DFT results

Compound, Space group, System, Method, Result
orthorhombic AuLiO, #70, at 5 GPa, PBE, maximum first-shell Au–neighbour separation r_max 2.088 angstrom; ΔV/V0 -6.172 %
orthorhombic Sn8AuNi, #21, +1% biaxial strain in the (001) plane, PBEsol, maximum first-shell Au–neighbour separation r_max 2.907 angstrom; strain perpendicular to the (001) plane -0.627 %